Compound	Symmetry	System	Functional	Remark	Result	measured
mercury sulfide (HgS)	P4₂/mnm	-	r²SCAN	-	enthalpy of formation -0.2 eV atom⁻¹	HgS (α (cinnabar), P3121): formation enthalpy = -58.2 kJ/mol (298 K)
In4Si3GeO14	R-3m	-	mBJ	-	hole eff. mass (directional harmonic avg.) 3.629 m₀	-
BaMg₂P₂O₈	P-3	-	rSCAN	doubtful	hole eff. mass (directional harmonic avg.) 6.921 m₀	-
Mg₆Si₂NF	Fm-3m	-	PET-MAD-S 1.6 (machine-learned potential)	-	enthalpy of formation -0.8 eV atom⁻¹	-
ZrTa3Pt2Ge4	Cm	-0.5% uniaxial strain along [001]	GGA-PBEsol	-	DOS within ~0.2 eV of EF 0.382 states/eV per atom; energy relative to the unstrained structure 0.142 meV/atom; axial stress under uniaxial loading (tensile positive) -0.389 GPa	-
BeCd₃S₂Te₂	R3m	-	r²SCAN	-	bulk modulus B 52 GPa	-
CoAuAgIn	I-4m2	P = 6 GPa	WC	-	DOS within ~0.4 eV of EF 0.750 states/eV per atom; maximum atom-resolved spin moment 1.115 μB	-
ordered TaW₀.₅Mo₀.₅Se₄	P-6m2	-	r²SCAN+D3(BJ)	-	mean atomic volume 21 A^3/atom	-